formula; symmetry; method; electron effective mass [electron masses]
orthorhombic BaSrBiNbO6; P222, no. 16; r²SCAN; 1.10
cubic Ra2AgIO6; Fm-3m, no. 225; r²SCAN; 0.30